Calculated properties

HISS + transition-state theory with a kT/h prefactor run on •Si≡O_3 centre near the polar-face 4H-SiC/SiO2 interface, 4.6 Å into the amorphous SiO2 from interface 1, the Si face, (0001), of 4H-SiC against SiO2, total charge 0, reaction: Si• + H2 → Si-H + H (remark: one path at one site in one model; the same calculation in HSE06 missed its lab check) finished: log10(k_f/s⁻¹) with zero-point energy correction at 125 °C = 8.3, log10(k_f/s⁻¹) with zero-point energy correction at 400 °C = 10.4, log10(k_rev/s⁻¹) with zero-point energy correction at 125 °C = 10.3, log10(k_rev/s⁻¹) with zero-point energy correction at 400 °C = 11.6
HISS + transition-state theory with a kT/h prefactor run on model 2 of the a-SiO2/a-InGaZnO4 interface with a nearby oxygen vacancy, 1.8 Å into the amorphous SiO2 from interface 1, total charge 0, reaction: Si-Si + HCl → Si-Cl + H-Si (remark: one path at one site in one model; may include a change elsewhere in the stack; not checked against measurements) finished: log10(k_f/s⁻¹) with zero-point energy correction at 125 °C = 8.1, log10(k_f/s⁻¹) with zero-point energy correction at 400 °C = 10.3, log10(k_rev/s⁻¹) with zero-point energy correction at 125 °C = -36.6, log10(k_rev/s⁻¹) with zero-point energy correction at 400 °C = -16.1
HISS + transition-state theory with a kT/h prefactor run on near-interface oxygen vacancy in a-Al2O3/a-InGaZnO4, 0.4 Å into the amorphous Al2O3 from interface 2, total charge +2, reaction: H in the O vacancy + H on a nearby anion → the vacancy + H2 (remark: one path at one site in one model; not checked against measurements) finished: log10(k_f/s⁻¹) with zero-point energy correction at 125 °C = -6.5, log10(k_f/s⁻¹) with zero-point energy correction at 400 °C = 1.7
RPBE + transition-state theory with a kT/h prefactor run on an O vacancy near the interface of Si4O5N2 on Si(001), 1.9 Å into the amorphous Si4O5N2 from interface 1, total charge 0, reaction: Si-Si + H2 → Si-H + H-Si (remark: one path at one site in one model; not checked against measurements) finished: log10(k_f/s⁻¹) with zero-point energy correction at 125 °C = -8.5, log10(k_f/s⁻¹) with zero-point energy correction at 400 °C = 0.5, log10(k_rev/s⁻¹) with zero-point energy correction at 125 °C = -11.7, log10(k_rev/s⁻¹) with zero-point energy correction at 400 °C = -1.4
HISS + transition-state theory with a kT/h prefactor run on O_3≡Si• defect near the SiO2/Si(001) interface (model 2), 2.6 Å into the amorphous SiO2 from interface 1, total charge 0, reaction: Si-H + H′2 → Si-H′ + HH′ (remark: one path at one site in one model; the same calculation in HSE06 missed its lab check) finished: log10(k_f/s⁻¹) with zero-point energy correction at 125 °C = -24.8, log10(k_f/s⁻¹) with zero-point energy correction at 400 °C = -9.1, log10(k_rev/s⁻¹) with zero-point energy correction at 125 °C = -23.9, log10(k_rev/s⁻¹) with zero-point energy correction at 400 °C = -8.7
HSE06 + transition-state theory with a kT/h prefactor run on SiO2 on Si0.75Ge0.25(001) with the in-plane lattice parameter of the Si0.75Ge0.25 fixed to that of Si, Si dangling bond (backed by two Si and one Ge, a model of the Pb1 centre) near the interface, 1.0 Å into the Si0.75Ge0.25 from interface 1, total charge +1, reaction: Si-H + H in a bond of the channel → bare Si + H2 (remark: one path at one site in one model; the H2 is bound to the site; the reactants have a lower arrangement; this method missed its lab check) finished: log10(k_f/s⁻¹) with zero-point energy correction at 125 °C = 5.2, log10(k_f/s⁻¹) with zero-point energy correction at 400 °C = 8.6
HISS + transition-state theory with a kT/h prefactor run on O vacancy near the a-Al2O3/ZnO(11-20) interface, 5.3 Å into the amorphous Al2O3 from interface 1, total charge +1, reaction: H in the O vacancy → the vacancy + H on a nearby anion (remark: one path at one site in one model; not checked against measurements) finished: log10(k_f/s⁻¹) with zero-point energy correction at 125 °C = -26.1, log10(k_f/s⁻¹) with zero-point energy correction at 400 °C = -9.9
r2SCAN + transition-state theory with a kT/h prefactor run on regular Si-N bond near the interface of Si3N4 on the polar faces of GaN, 1.1 Å into the amorphous Si3N4 from interface 2, the N face, (000-1), of GaN against Si3N4, total charge 0, reaction: Si-N + HF → Si-F + H-N (remark: one path at one site in one model; the bonds that change differ from those named; may include a change elsewhere in the stack; not checked against measurements) finished: log10(k_f/s⁻¹) with zero-point energy correction at 125 °C = -24.4, log10(k_f/s⁻¹) with zero-point energy correction at 400 °C = -8.9, log10(k_rev/s⁻¹) with zero-point energy correction at 125 °C = -27.9, log10(k_rev/s⁻¹) with zero-point energy correction at 400 °C = -11.0
r2SCAN+rVV10 + transition-state theory with a kT/h prefactor run on an O vacancy near the interface of amorphous HfO2 on amorphous InGaZnO4, 1.5 Å into the amorphous HfO2 from interface 2, total charge 0, reaction: the O vacancy + H2 → 2 H on its cations (remark: one path at one site in one model; the reactants have a lower arrangement; not checked against measurements) finished: log10(k_f/s⁻¹) with zero-point energy correction at 125 °C = 8.3, log10(k_f/s⁻¹) with zero-point energy correction at 400 °C = 10.4
RPBE + transition-state theory with a kT/h prefactor run on O vacancy near the interface of HfO2/SiO2 on Si(001) (model 2), 0.8 Å into the amorphous SiO2 from interface 1, the upper (001) face of Si against SiO2, total charge 0, reaction: Si-Si + H2O → Si-OH + H-Si (remark: one path at one site in one model; not checked against measurements) finished: log10(k_f/s⁻¹) with zero-point energy correction at 125 °C = -2.1, log10(k_f/s⁻¹) with zero-point energy correction at 400 °C = 4.3, log10(k_rev/s⁻¹) with zero-point energy correction at 125 °C = -20.4, log10(k_rev/s⁻¹) with zero-point energy correction at 400 °C = -6.6
r2SCAN + transition-state theory with a kT/h prefactor run on near-interface Ge dangling bond backed by three O, GeO2 on Ge(001), 3.7 Å into the amorphous GeO2 from interface 2, total charge 0, reaction: Ge-H + H′2 → Ge-H′ + HH′ (remark: one path at one site in one model; not checked against measurements) finished: log10(k_f/s⁻¹) with zero-point energy correction at 125 °C = -27.4, log10(k_f/s⁻¹) with zero-point energy correction at 400 °C = -10.7
r2SCAN + transition-state theory with a kT/h prefactor run on near-interface Si dangling-bond defect (two Ge neighbors, one O neighbor) in HfO2/SiO2/strained Si0.75Ge0.25(001) (lattice-matched in plane to Si), 0.4 Å into the Si0.75Ge0.25 from interface 4, the lower (001) face of Si0.75Ge0.25 against SiO2, total charge 0, reaction: Si-F + H2O → Si-OH + HF (remark: one path at one site in one model; not checked against measurements) finished: log10(k_f/s⁻¹) with zero-point energy correction at 125 °C = -16.9, log10(k_f/s⁻¹) with zero-point energy correction at 400 °C = -4.5, log10(k_rev/s⁻¹) with zero-point energy correction at 125 °C = 8.9, log10(k_rev/s⁻¹) with zero-point energy correction at 400 °C = 10.8